* Al2Co3Ru3 (P-6m2, No. 187): DFT (LDA) calculated band gap 0.0 eV
* CsNaCl2 (Cmcm): DFT-PBEsol electron band mass 0.40 m_e